Nb5B6 (131) (Cmmm) | r2SCAN | surface energy 2.90 J/m²
ZnInAlO4 (R3m), (10-14) surface | r2SCAN | surface energy 1.39 J/m²
La2Mo2O9 (P1), (100) surface | r²SCAN+rVV10 | surface energy 0.79 J/m²
CdZr3O (001) (Cmcm) | r2SCAN | surface energy 1.66 J/m²
Nb8Co8BeSr15O48 (110) (P1), no spin | r²SCAN+U (remark: may be polar) | surface energy 1.75 J/m²
AlZr2C MAX phase (20-21) (P63/mmc) | PBEsol | surface energy 1.95 J/m²
Sr2ZnWO6 (P21/c), (11-3) surface | r2SCAN | surface energy 1.09 J/m²
Zr15CuO32 (001) (P1) | r2SCAN (remark: perhaps lowered by a distortion) | surface energy 1.42 J/m²
Hf4SiN3 (10-12) (P63/mmc) | r2SCAN | surface energy 2.07 J/m²
ZrTi3As2 (I4mm), (114) surface | r2SCAN | surface energy 1.84 J/m²
VSc7La8O24 (02-3) (P-1) | r2SCAN | surface energy 1.24 J/m²
V3K3O8 (0001) (P-3m1) | r²SCAN+U+rVV10 (remark: may be polar) | surface energy 0.73 J/m²
Al2SrTe2Se2 (011) (Cccm) | r²SCAN+rVV10 | surface energy 0.31 J/m²
SbB3O6 (20-1) (C2) | r²SCAN+rVV10 (remark: may be polar) | surface energy 1.05 J/m²
Cu13Ge2 (510) (C2/m) | r2SCAN | surface energy 1.30 J/m²
MoTa2Ti (331) (F-43m) | r2SCAN | surface energy 2.56 J/m²